Computed values

| Compound | Symmetry | Method | Volume [Å^3/atom] |
|---|---|---|---|
| NaLiPd | Pnma | r²SCAN | 18.4 |